PBEsol gives Ag6Ga (C2/m, No. 12) a formation energy of -0.02 eV per atom.
LDA predicts that BeZn3S4 (P-43m, No. 215) has a formation energy of -0.96 eV per atom.